Crystal  Symmetry  Method  K<sub>0</sub> [GPa]
Ge<sub>4</sub>C  C2/m  PET-OMat-S (machine-learned potential)  81